Calculated properties

[r2SCAN] BiCaFeHfO₆ in R3 (remark: not the ground state): mean electron mass = 2.85 electron masses